Calculated properties

With PBEsol ΔSCF on r2SCAN+rVV10 geometries, we obtain for a C atom (in C5H13AlO; bonded to 3 H and Al; one of 2 alike) of reacted AlMe2(OiPr) (inserted into a surface Si-O bond) on dried amorphous SiO2, with strained, exposed Si and 1.4 free OH per nm² (coverage 0.69 per nm²) (remark: its lab check passed, but had no case like this; one small patch, and a learned potential made the glass; the surface is metastable, as it has a lower form; other products may be lower) a core-level C 1s binding energy (from the vacuum level of the adsorbate-free surface, calibrated to one measured line) of 289.06 eV.